Computed values

Q: What does ωB97X-D3(BJ) give for an intermediate of the gas-phase ligand exchange Ta(CH3)3Cl2 + AlH3 → TaH(CH3)3Cl + AlH2Cl (singlet, with both the old and the new bonds)?
A: The Ta–Cl distance (bond broken in the reaction) is 2.62 angstrom, the Mayer bond order of the Ta–Cl bond broken in the reaction is 0.47, the Al–H distance (bond broken in the reaction) is 1.68 angstrom, the Mayer bond order of the Al–H bond broken in the reaction is 0.42, the Ta–H distance (bond formed in the reaction) is 1.90 angstrom and the tantalum-hydrogen bond order from Mayer analysis for the bond that the reaction forms is 0.48.

Q: What does ωB97X-D3(BJ) give for the reactant complex of the gas-phase ligand exchange Ta(CH3)3Cl2 + BH3 → TaH(CH3)3Cl + BH2Cl (singlet)?
A: The Ta–Cl distance (bond broken in the reaction) is 2.36 angstrom, the Mayer bond order of the Ta–Cl bond broken in the reaction is 1.13, the B–H distance (bond broken in the reaction) is 1.27 angstrom, the Mayer bond order of the B–H bond broken in the reaction is 0.61, the Ta–H distance (bond formed in the reaction) is 1.96 angstrom and the tantalum-hydrogen bond order from Mayer analysis for the bond that the reaction forms is 0.36.

Task: estimate the ωB97X-D3(BJ) result for the reactant complex (RC) for the ligand-exchange reaction TaCl5 + SiH(CH3)3 → TaHCl4 + SiCl(CH3)3 in the gas phase (multiplicity = 1).
Answer: Ta–Cl distance (bond broken in the reaction) 2.33 angstrom, Mayer bond order of the Ta–Cl bond broken in the reaction 1.10, Si–H distance (bond broken in the reaction) 1.52 angstrom, Mayer bond order of the Si–H bond broken in the reaction 0.58, Ta–H distance (bond formed in the reaction) 1.98 angstrom and tantalum-hydrogen bond order from Mayer analysis for the bond that the reaction forms 0.30

Task: estimate the ωB97X-D3(BJ) result for the first-order saddle point along the gas-phase silylation pathway from Ta(CH3)3Cl2 + Si2H6 to Ta(SiH3)(CH3)3Cl + SiH3Cl (reaction path with 2S+1 = 1).
Answer: r(Ta–Cl) for the bond being broken 2.63 angstrom, Mayer bond index of the breaking Ta···Cl bond 0.47, d(Si–Si) of the breaking bond 2.54 angstrom, Mayer bond order of the breaking Si-Si bond 0.59, forming Ta–Si bond length 2.78 angstrom and Mayer bond order (MBO) of the Ta–Si bond being formed 0.47